Calculated properties

CH3NC(CH3)NCH2 on Co/Si-terminated CoSi(100)
functional: RPBE//rev-vdW-DF2
remark: the same calculation in rev-vdW-DF2 missed its lab check
E_ads (negative if bound): -1.82 eV
formation energy w.r.t. CH4(g) + NH3(g) + H2(g): 4.96 eV

InGaZnO4 (amorphous, quench rate = 270 K/ps), H atom (of a hydroxyl; nearest O at 0.967 and 2.60 Å; its O has Ga at 1.86 Å (which has 4 O), In at 2.20 Å (5 O)) at interstitial H (charge -1; as a hydroxyl; nearest metals Ga at 2.5 Å, In at 2.7 Å, Zn at 3.0 Å, In at 3.4 Å and In at 3.5 Å)
functional: LAK on r2SCAN geometries
remark: such values missed their lab check, which had only other elements; a learned potential made the glass; it may ionize in a larger cell; metals trap two of the electrons, and in HSE06 such forms are almost never as stable as charge +1
²H quadrupolar coupling constant (C_Q): 0.298 MHz
asymmetry parameter of the nuclear quadrupole interaction: 0.07

clean tungsten (110) surface, reaction Hf(NMe2)4 → Hf(NMe2)3* + NMe2* (Hf(NMe2)4 = tetrakis(dimethylamido)hafnium) at a full inhibitor layer of 3-hexyne (bound by hexyne → C6H9* + ½ H2; 3.4 per nm²), supercell area of 1.48 nm²
functional: optB88-vdW//r2SCAN+rVV10
remark: not checked against measurements; from a constrained structure, not a true saddle
TS energy relative to separated reactants: 2.89 eV
energy barrier with respect to the adsorbed state: 3.80 eV
shift of the transition-state energy by the inhibitor, inhibited less uninhibited surface, each at its best site: 5.85 eV

wurtzite AlN (P63mc), Al on N's site, charge -1, spin 1/2, about Cs symmetry, nucleus: N with 4 Al at 1.84 to 1.90 Å, 3.21 Å from the atom with the most spin, mean of 2 alike
functional: r2SCAN on HSE06 geometries
quadrupolar coupling constant CQ for nitrogen-14: -0.83 MHz
net spin within the atom's Voronoi cell: 0.014 electrons

non-crystalline In–Ga–Zn oxide with [In]:[Ga]:[Zn] = 10:1:1, In atom (bonded to 6 O; to 5 O without the defect; 2.51 Å from the defect) at interstitial H (charge +1; as a hydroxyl; nearest metals In at 2.5 Å, In at 2.6 Å, In at 2.8 Å, In at 2.9 Å and In at 2.9 Å)
functional: LAK on r2SCAN geometries
remark: such values missed their lab check, which had only other elements; a learned potential made the glass; the structure isn't a minimum in HSE06; includes a lasting rearrangement of the glass
C_Q(¹¹⁵In): -164 MHz

two-atom system of uncharged Y and Os in free space, lowest electronic state found, relative to the separated-atom limit
functional: scalar-relativistic ωB97M-V
remark: not checked against measurements
interatomic potential energy U(r) at r = 0.8 Å: 617.8 eV
interatomic potential energy U(r) at r = 0.9 Å: 371.4 eV
interatomic potential energy U(r) at r = 1 Å: 224.4 eV

α-cristobalite SiO2(101) with 4.9 single silanols per nm², C atom (in C4H10Al; bonded to 3 H and C; 2.7 Å above the adsorbate-free surface's top heavy atom) of the adsorbed product of the step O-H* + AlEt3 → O-AlEt2* + C2H6, coverage 0.61 per nm²
functional: HSE06 ΔSCF on r2SCAN+rVV10 geometries
remark: its lab check passed, but had no case like this; the product may have lower forms
EB(C 1s) (adsorbate-free surface E_vac = 0, calibrated to one experimental line): 289.93 eV

bare TiN(100) surface, reaction [Cl]* + Ru(EtCp)2 → EtCp* + [Cl]Ru(EtCp) (Ru(EtCp)2 = bis(ethylcyclopentadienyl)ruthenium) at a full inhibitor layer of trichloro(propyl)silane (bound by Si(nPr)Cl3 → SiC3H7Cl2* + Cl*; 1.7 per nm²), less one molecule per cell,, surface cell area 1.78 nm², p = 10 Pa
functional: transition-state theory on optB88-vdW//r2SCAN+rVV10
remark: not checked against measurements; no saddle was found; the products lie above the transition state; with estimated vibrations
log10 of the net rate per site in s⁻¹ at 150 °C, for this reaction in the absence of competing ones: -35.2
log10 of the net rate per site in s⁻¹ at 250 °C, for this reaction in the absence of competing ones: -25.2
log10 of the net rate per site in s⁻¹ at 350 °C, for this reaction in the absence of competing ones: -19.2

gaseous [BCl2(OEt)]2
functional: PBE0-D3(BJ)
B-Cl bond distance, center to ligand: 1.803 angstrom
B-O bond distance, center to ligand: 1.516 angstrom
IAO charge on the central B: 0.34 e
central-atom B charge from Bader charge analysis: 2.20 e
M–M distance, where M is the central atom: 2.195 angstrom

HF-covered MgO(100) (17.0 HF/nm², initially bare), cell area 1.41 nm²
functional: r2SCAN+rVV10
remark: a rebuilt layer, which a real surface needn't reach
mean atoms-in-molecules (AIM) charge by Bader partitioning for added H with O coordination number 1: 0.62 e
mean H-O bond length for added H bonded to 1 O: 0.973 angstrom

a free-standing (010) film of 2 cation layers cut from antipolar orthorhombic (Pbca) Hf0.5Zr0.5O2, indexed on a 10.0 × 5.2 × 5.1 Å cell, Hf and Zr in alternate planes, bare
functional: r2SCAN+rVV10
remark: not checked against measurements; the film left that phase as it relaxed, and what it became depends on the search
average bond length of 2-fold coordinated O at the surface with the higher vacuum level: 1.95 angstrom
average net Bader charge of O with 2 cation neighbors at the face with the higher E_vac: -1.21 e
average bond length of 4-fold coordinated O at the surface with the higher vacuum level: 2.18 angstrom
average net Bader charge of O with 4 cation neighbors at the face with the higher E_vac: -1.36 e

diamond cubic Si, substitutional Mg dopant (Mg(Si)), charge -1, spin 1/2, about C3v symmetry, nucleus: Si with 4 Si at 2.35 to 2.36 Å, 3.65 Å from the atom with the most spin, mean of 3 alike
functional: HSE06
remark: the isotropic part lacks core polarization
Si-29 contact hyperfine constant: -21.3 MHz
axial component b of the ²⁹Si hyperfine tensor (A∥ = a + 2b): -4.95 MHz

the reaction cyclo[C(CH3)CH2CHCHCHCH]* → PhMe* + H* on Mo(110)
functional: optB88-vdW//rev-vdW-DF2
remark: the same calculation in rev-vdW-DF2 missed its lab check
transition-state energy relative to the adsorbed reactant: 0.11 eV

the reaction CH3OH* → CH2OH* + H* on Ru(10-15) precovered with 1.8 PhEt per nm², 1.69 nm² cell, PhEt: ethylbenzene
functional: harmonic transition-state theory on rev-vdW-DF2
remark: this method missed its lab check on clean surfaces' barriers
log10 of the forward rate constant in s⁻¹ at 200 °C: 8.3
log10 of the forward rate constant in s⁻¹ at 300 °C: 9.0
log10 of the forward rate constant in s⁻¹ at 400 °C: 9.4
log10 of the reverse rate constant in s⁻¹ at 300 °C, per site at unit coverages: 5.1

P on Ta's site in amorphous Ta36Si14N50, mean over sites
functional: RPBE on r2SCAN geometries
remark: not checked against measurements; a learned potential made the glass; only 1 site gave a value
substitution energy relative to bulk P and bulk Ta: 1.98 eV

reaction Si(SiH3)3(g) + e⁻ → Si(SiH3)2(g) + SiH3⁺(g) + 2e⁻
functional: B2GP-PLYP-D3(BJ)//ωB97X-D3(BJ)
remark: not checked against measurements
reaction threshold energy from thermochemistry at 0 K: 10.73 eV